Calculated properties

We ran r2SCAN on Na substituting for Mg in Mg2Cd3Se2Te3 (space group I-4m2) (1 in 6) and found that its cell length a is 4.488 Å, its length of lattice vector c is 32.15 Å, its ⟨dNN⟩ (dopant site, 4-fold coordination) is 2.982 Å and its per-atom volume change ΔV/V0 is 1.226 %. We ran r2SCAN on a Zn substitutional on Ga (site 1 of 2) in InCu3Ga4O8 (indium copper gallium oxide) (space group Pmm2, #25) (1 in every 8 substituted) and found that its cell length a is 2.986 Å, its lattice parameter b is 11.79 Å, its length of lattice vector c is 5.198 Å, its ⟨dNN⟩ (dopant site, 6-fold coordination) is 2.083 Å and its per-atom volume change ΔV/V0 is 0.626 %. We ran PBEsol on a Ti substitutional on W in TaWMo3N5 (tantalum tungsten molybdenum nitride) (space group P3m1, #156) (1 in every 4 substituted) and found that its cell length a is 2.866 Å, its length of lattice vector c is 14.13 Å, its ⟨dNN⟩ (dopant site, 6-fold coordination) is 2.149 Å and its per-atom volume change ΔV/V0 is -0.472 %. When Ag substituting for In in ScPtIn2 (space group Cmcm) (1 in 16) is calculated with r2SCAN, the cell length a is 3.735 Å, the lattice parameter b is 10.37 Å, the length of lattice vector c is 8.455 Å, the ⟨dNN⟩ (dopant site, 12-fold coordination) is 3.096 Å and the per-atom volume change ΔV/V0 is -0.803 %. When Sb substituting for Mo in WMoS3Se (space group P-1) (1 in 4) is calculated with r2SCAN+D3(BJ), the cell length a is 3.279 Å, the lattice parameter b is 5.692 Å, the length of lattice vector c is 12.86 Å, the ⟨dNN⟩ (dopant site, 6-fold coordination) is 2.564 Å and the per-atom volume change ΔV/V0 is 3.992 %. We ran r2SCAN on HfZrC (hafnium zirconium carbide) (space group P3m1, #156) and found that its cell length a is 3.304 Å and its length of lattice vector c is 5.379 Å. We ran r2SCAN+rVV10 on CoSbS3 (space group C2/m) and found that its cell length a is 6.146 Å, its lattice parameter b is 10.57 Å, its length of lattice vector c is 6.435 Å, its density ρ is 4.615 g/cm^3, its average nearest-neighbor distance is 2.315 Å and its conventional unit cell angle β is 107.5 degrees. When MgV4S8 (space group F-43m) is calculated with PBEsol, the cell length a is 9.711 Å, the density ρ is 3.515 g/cm^3, the average nearest-neighbor distance is 2.331 Å and the min. internuclear distance is 2.313 Å.